First-principles data

## PbTiO₃ in Amm2, #38
GW (G0W0@PBE) results
computed E_g: 3.94 eV

## ZnPbO₃ in C2/m, #12
revTPSS results
remark: doubtful: it includes the strain energy of another functional's geometry
formation energy: -1.06 eV per atom

## chalcopyrite ZnGeP₂
PW91 results
computed E_g: 1.18 eV
lab value: band gap 2.2 eV (chalcopyrite, 0 K, direct)

## AgScO₂ in I4₁/amd, #141
LDA (VWN) results
computed E_g^dir: 1.960 eV